Simulation summary

KMgVCl6 (C2/c, No. 15) was studied in r2SCAN+U+rVV10, where its electron DOS mass m_de equals 6.4 m₀, its effective density of states at the conduction band edge at room temperature equals 4e+20 cm^-3, its separation between the lowest conduction band and the next one of the same spin equals 0.00 eV, its separation between E_c↑ and E_c↓ equals 1.21 eV, its valence-band hole effective mass equals 13 m₀ and its m*_DOS,h equals 11 m₀.

CsMgAlH6 (Imma, No. 74) was studied in r2SCAN, where its electron DOS mass m_de equals 1.8 m₀, its effective density of states at the conduction band edge at room temperature equals 5.9e+19 cm^-3, its spacing of the two lowest CBs equals 0.06 eV, its valence-band hole effective mass equals 1.1 m₀, its m*_DOS,h equals 2.4 m₀ and its valence band effective density of states N_v at room temperature equals 9.3e+19 cm^-3.

CsK2InBr6 (R3, No. 146) was studied in r2SCAN+rVV10, where its electron DOS mass m_de equals 0.83 m₀, its effective density of states at the conduction band edge at room temperature equals 1.9e+19 cm^-3, its spacing of the two lowest CBs equals 2.24 eV, its valence-band hole effective mass equals 14 m₀, its m*_DOS,h equals 19 m₀ and its valence band effective density of states N_v at room temperature equals 2e+21 cm^-3.

SrAg2MnV2O8 (C2/c, No. 15) was studied in r2SCAN+U, where its electron DOS mass m_de equals 0.75 m₀, its effective density of states at the conduction band edge at room temperature equals 1.6e+19 cm^-3, its separation between the lowest conduction band and the next one of the same spin equals 0.17 eV, its separation between E_c↑ and E_c↓ equals 0.05 eV, its valence-band hole effective mass equals 4.3 m₀ and its m*_DOS,h equals 3.6 m₀.